Calculated properties

TASK predicts that a Ge dangling bond (backed by two Ge and one O) with added O near the interface of GeO2 on Ge(001) (0.8 Å into the Ge from interface 1) (remark: one site in one model; a metastable level in HSE06; a lower structure may be missing; the passivant also bonds to other atoms; includes a wider rearrangement of the stack; the same calculation in HSE06 missed its lab check) has an ε(+1/0) − E_VBM, Ge of 0.00 eV.
HSE06 predicts that O_i in the interfacial region of Al2O3 on Ge(001) (1.5 Å into the Ge from interface 2, the lower (001) face of Ge against Al2O3, bonded to 2 Ge at charge 0, bonded to 1 Al + 2 Ge at charge -2) (remark: one site in one model; a metastable level; not converged with the cell's size; this method missed its lab check) has an ε(-1/-2) − E_VBM, Ge of 0.56 eV, a (-1/-2) charge transition level below the CBM of Ge of 0.10 eV, a -1/-2 CTL referenced to the VBM of amorphous Al2O3 of 2.82 eV and a separation between the amorphous Al2O3 conduction-band edge and the -1/-2 trap level, E_C − E_t of 2.62 eV.